Simulation summary

crystal	symmetry	theory	result
RaPbF6	R-3	DFT (r2SCAN)	volume 16 Å³ per atom
Mn<sub>3</sub>Sn	#223	DFT (r2SCAN)	average net Bader charge per Mn atom 0.27 e; average net Bader charge per Sn atom -0.80 e
La<sub>2</sub>Mg<sub>5</sub>Zn<sub>12</sub>	#166	DFT (r2SCAN)	⟨V<sub>Bader</sub>⟩(La) 24.0 Å^3; ⟨V<sub>Bader</sub>⟩(Mg) 6.8 Å^3; ⟨V<sub>Bader</sub>⟩(Zn) 21.9 Å^3
RhIr<sub>2</sub>Al<sub>4</sub>	#166	DFT (r2SCAN)	modulus of elasticity in shear 83.6 GPa; elastic modulus (E) 219 GPa; Poisson's ratio 0.31; ρ 9.57 g/cm³; bulk modulus B 192 GPa; universal anisotropy 0.10